Computed values

formula	space group	case	functional	remark	result
TaV$_2$Mn$_3$	No. 123	neutral vanadium vacancy, 24-atom host supercell, chemical potentials taken from the elemental phases	r2SCAN+rVV10	doubtful	formation energy 3.15 eV
ordered HfGe$_{0.5}$Si$_{0.5}$O$_4$	No. 35	Er substitutional on Hf (site 1 of 2), on 1 of 8 sublattice sites	r2SCAN meta-GGA	doubtful	calculated widest gap near the Fermi level 2.373 eV
MnSeF	P3m1	sheet, 1 layer	HSE06 hybrid DFT	-	magnetic moment 1.33 μB per atom
SrLaAgSe$_3$(100) surface	No. 11	slab thickness = 15.3 Å	HSE06 hybrid DFT	-	surface energy 0.68 J/m²
ordered PtS$_{0.5}$Se$_{1.5}$	-	isolated sheet	rVV10	-	ionization energy 5.93 eV
HfSnS$_3$Se	No. 2	Cl substitutional on Se, on 1 of 4 sublattice sites	r2SCAN+D3(BJ)	-	calculated widest gap near the Fermi level 1.125 eV; calculated gap between filled and empty levels 0.000 eV
La$_2$In	No. 62	-	DFT (PBEsol)	-	volume 31.1 Å³ per atom
CdAg11Al20	I-4m2	-	WC	-	density of states within about 0.4 eV of the Fermi level 0.369 states/eV per atom
HfSe$_5$	No. 63	-	rVV10	-	bulk modulus 30 GPa
CaMg$_{14}$Zr	No. 187	neutral Zr on the Mg site (next to 10 Mg and 2 Zr), 32-atom host supercell, chemical potentials taken from the elemental phases	DFT-LDA	doubtful: it includes the strain energy of another functional's geometry	formation energy 0.51 eV
antifluorite dilithium oxide	-	Cd substitutional on Li, 3.85% Cd doping	DFT (PBEsol)	-	net spin moment of the cell 0.974 μB; largest spin moment on one atom 0.172 μB
Pb$_4$ZnSnHg$_2$Te$_8$	No. 12	-	HSE06 hybrid DFT	doubtful: it includes the strain energy of another functional's geometry	energy of mixing from Pb2SnHgTe4 and Pb2ZnHgTe4 in the P2/m structure 3.532 meV/atom
Sc$_3$In$_2$Al	No. 123	neutral Sc vacancy (next to 8 In and 4 Sc), calculated in a cell of 24 atoms	DFT (PBEsol)	-	density of states within about 0.4 eV of the Fermi level 0.754 states/eV per atom
HfZrSn2S8	-	(100) film, about 12 Å thick, with Te for the outermost S	HSE06 hybrid DFT	-	electron affinity 5.08 eV
NH4At	P-43m	As substituting for N, 1 in 8	DFT (PBEsol)	-	calculated widest gap near the Fermi level 2.471 eV; calculated gap between filled and empty levels 2.471 eV
Ta$_2$Mo$_3$CrC$_6$	No. 156	neutral C self-interstitial, calculated in a cell of 48 atoms	HISS	-	density of states within about 0.4 eV of the Fermi level 0.262 states/eV per atom
FeSi$_2$ (iron disilicide)	No. 225	(110) face, slab thickness = 5.7 Å	DFT-LDA	-	surface energy 1.96 J/m²
SrCaInN	No. 63	-	BLYP	doubtful: it includes the strain energy of another functional's geometry	formation energy -0.71 eV per atom
SrLu$_2$O$_4$ (strontium lutetium oxide)	No. 141	S substitutional on O, on 1 of 16 sublattice sites	DFT (PBEsol)	-	substitution energy 2.77 eV
Ra$_2$TeF$_2$	No. 139	-	DFT-LDA	-	calculated band gap 2.12 eV
Fe$_2$Al	No. 164	-	MACE-MPA-0 (machine-learned potential)	-	formation energy -0.23 eV per atom
SnSi$_6$C(010) surface	No. 8	slab thickness = 3.6 Å	TPSS	-	electron affinity 4.19 eV
Hf$_4$TiN$_4$(001) surface	No. 87	slab thickness = 6.8 Å	WC	doubtful: it includes the strain energy of another functional's geometry	surface energy 1.84 J/m²
BiIn$_2$GaS$_6$(010) surface	No. 11	slab thickness = 5.7 Å	DFT (PBEsol)	-	electron affinity 4.39 eV
BaZn$_2$Bi$_2$	No. 164	-	PET-OMat-S (machine-learned potential)	without LO-TO splitting	highest zone-center phonon 126 cm⁻¹
CrIr2	P-62m	(10-10) surface, 12.4 Å film	TM	-	work function 5.01 eV
Hg$_3$Zn$_{12}$S$_3$AsSe$_{11}$	No. 8	-	r2SCAN meta-GGA	-	calculated widest gap near the Fermi level 0.781 eV; calculated gap between filled and empty levels 0.000 eV
Si$_2$C (disilicon carbide)	No. 119	Ga substitutional on Si (next to 4 C), on 1 of 20 sublattice sites	DFT (PBEsol)	-	substitution energy 0.14 eV
Ti$_5$Al$_2$C$_2$N	No. 166	Nb substitutional on Ti (next to 3 C), on 1 of 20 sublattice sites	SOGGA	doubtful: it includes the strain energy of another functional's geometry	substitution energy 0.28 eV
ordered Cd$_{0.6}$Zn$_{0.4}$Se$_{0.2}$Te$_{0.8}$(100) surface	No. 119	slab thickness = 8.8 Å	DFT-LDA	doubtful: it includes the strain energy of another functional's geometry	surface energy 0.38 J/m²
ZrTiTe4	P2/m	Na substituting for Zr, 1 in 4	DFT-LDA	-	density of states within about 0.4 eV of the Fermi level 0.457 states/eV per atom
BiSbSe$_2$Te	No. 11	isolated sheet, 2-layer stack	HISS+SOC	-	electron affinity 5.19 eV